With r2SCAN, we obtain for intermetallic Mg3IrCu (0 0 1) (space group Cmcm) (8.9 Å slab) a D(E) averaged from about 0.2 eV below to about 0.2 eV above EF of 0.429 states/eV per atom.

Calculations on the Sb_Ti defect in Hf2TiSiO8 (space group I-4m2) (site fraction 1/4) with PBEsol yield a substitution energy of 7.43 eV.

Calculations on platinum bismuth antimonide (PtBiSb) (space group P2_13) with LDA yield a calculated energy band gap of 0.00 eV.

With PBEsol, we obtain for Zr3Ti3SiAs2 (10-10) (space group P-62m) (12.0 Å slab) a D(E) averaged from about 0.2 eV below to about 0.2 eV above EF of 0.885 states/eV per atom.

Calculations on titanium aluminum antimonide (Ti10Al3Sb3) (space group P-62m) with SCAN+rVV10 yield a D(E) averaged from about 0.4 eV below to about 0.4 eV above EF of 0.790 states/eV per atom.

Calculations on intermetallic NbNi4 (0 0 1) (space group Imma) (12.2 Å slab) with BEEF-vdW yield a D(E) averaged from about 0.2 eV below to about 0.2 eV above EF of 0.762 states/eV per atom.

Calculations on the (11-20) face of magnesium lanthanum nickel phosphide (MgLaNi2P2) (space group P-3m1) (4.0 Å slab) with LDA yield an E_vac − EF of 3.74 eV.

With r2SCAN, we obtain for intermetallic CaPdBi (1 1 0) (space group F-43m) (11.8 Å slab) an E_vac − EF of 3.63 eV.

Calculations on an isolated sheet of copper chromium selenide (Cu2CrSe4) (space group I-42m) (3-layer) with r²SCAN+rVV10 yield a conduction band minimum below the vacuum level of 4.90 eV.

Calculations on intermetallic Ag5Al3 (1 0 0) (space group C2/m) (13.9 Å slab) with r2SCAN yield a D(E) averaged from about 0.2 eV below to about 0.2 eV above EF of 0.265 states/eV per atom.

With SevenNet-l3i5 (machine-learned potential), we obtain for the Cd_Pd defect (site 3 of 4) in keithconnite (Pd20Te7) (site fraction 1/20) a substitution energy of -0.01 eV.

Calculations on intermetallic FePt3Ga (space group C2/c) with r²SCAN+rVV10 yield a magnetic moment per atom of 0.78 μB per atom.

Calculations on ScZrRuIn (space group P4mm) with HSE06 yield a calculated energy band gap of 0.00 eV.

Calculations on intermetallic V5Cu (space group Cmmm) with PBEsol yield a Debye temperature from elastic wave velocities of 410.1 K.

Calculations on Ba6SbAsCl2Br4 (space group I4/mmm) with PET-MAD-S 1.6 (machine-learned potential) yield a bulk elastic modulus of 25 GPa.

Calculations on Rb2Au2SeTe (0 1 0) (space group Amm2) (10.5 Å slab) with PBEsol (remark: doubtful: the cells may differ in a second way, such as a distortion that only some of them made, so their differences needn't come from the stated change) yield a conduction band minimum below the vacuum level of 2.64 eV.